First-principles data

Within LDA, a two-dimensional crystal of CdCl₂ (cadmium chloride) in #166 (2-layer stack) is found to have an electron affinity χ of 4.70 eV.

Within r2SCAN, the Mo_W defect in NbWSe₂Te₂ in #156 (1 in every 4 substituted) (remark: doubtful) is found to have a DOS within ~0.4 eV of EF of 0.427 states/eV per atom.

Within rev-vdW-DF2, a sheet of SnGeBi4Te8 in C2/m (2 layers) is found to have an average nearest-neighbor distance of 3.062 Å, an out-of-plane distance between the outermost atoms of 25.13 Å and an average layer spacing d_avg of 13.94 Å.

A (001) thin film of TaC (tantalum carbide) (roughly 11 Å in thickness, outermost Ta sites occupied by Nb) was studied in r2SCAN, where its DOS within ~0.2 eV of EF equals 0.315 states/eV per atom.

Within PBE, Ga₅PN₃As in #8 is found to have an average bond length from P to its 4 closest atoms of 2.325 Å and an average bond length from N to its 4 closest atoms of 2.041 Å.

Within PBEsol, the InAlAs₂(10-10) surface in #164 (t_film = 6.7 Å) is found to have a surface formation energy of 0.60 J/m2.

Within PBEsol, wurtzite-derived Zn₃WN₄ is found to have a CBM effective mass of 0.79 m_0.

the PbZnPF(100) surface in #129 (t_film = 4.0 Å) was studied in PBEsol, where its electron affinity χ equals 3.06 eV.